First-principles data

compound	symmetry	theory	result
K3YPu2O9	P-3m1	HSE06	calculated band gap 2.4 eV
Rh2HfY	P4/mmm, no. 123	r2SCAN	shear modulus 40.6 GPa; Young's modulus 111 GPa; Poisson ratio 0.37; density 10.5 g/cm³; hydrostatic bulk modulus 144 GPa; universal anisotropy index 0.06